Simulation summary

DFT-PBEsol predicts that rhombohedral Ta2GaC (R3m) has a c13 of 148.6 GPa, a c33 of 341.3 GPa, a c44 of 150.2 GPa, an isotropically averaged Drude plasma energy of 5.010 eV, a Drude plasma frequency for light polarized in the basal plane of 5.865 eV and an intraband plasma frequency ωp (E ∥ c) of 2.549 eV.